Computed values

polar orthorhombic (Pca21) HfO2 with Al on 6.25% of the cation sites and compensating vacancies on 1.56% of the O sites, Hf30Al2O63 SQS supercell, one configuration, matched to the polar phase's (111) plane at +2% biaxial strain, own lowest-energy orientation
functional: r²SCAN+rVV10
mean Bader charge of Al: 2.60 e
mean Bader charge of Hf: 2.73 e
mean Bader charge of O: -1.38 e